| crystal | space group | case | theory | distance between Ir and its nearest neighbor Se in the +3 charge state [angstrom] | Ir displacement from the ideal lattice site, charge state +3 [angstrom] | distance between Ir and its nearest neighbor Se in the +2 charge state [angstrom] | Ir displacement from the ideal lattice site, charge state +2 [angstrom] | distance between Ir and its nearest neighbor Se in the +1 charge state [angstrom] | Ir displacement from the ideal lattice site, charge state +1 [angstrom] |
|---|---|---|---|---|---|---|---|---|---|
| MgZnSe2 | P-4m2 | Ir on Mg's site, an ordered alloy | DD-RSH-CAM | 2.33 | 0.01 | 2.37 | 0.02 | 2.42 | 0.02 |